{"formula": "SSeTh", "sg": "P6̄2m, no. 189", "xc": "r2SCAN+rVV10", "remark": "the crystal is unstable", "energy to give off solid Se [eV per Se atom]": 2.55}
{"formula": "ThSbSe2", "sg": "P-3m1", "xc": "r2SCAN+rVV10", "remark": "the crystal is unstable", "energy to give off solid Se [eV per Se atom]": 1.08}
{"formula": "SbSe₂Zr", "sg": "P3̄m1, no. 164", "xc": "r2SCAN+rVV10", "remark": "the crystal is unstable", "energy to give off solid Se [eV per Se atom]": 1.23}
{"formula": "CuKSe", "sg": "P6₃/mmc, no. 194", "xc": "r2SCAN+rVV10", "remark": "the crystal is unstable", "energy to give off solid Se [eV per Se atom]": 0.92}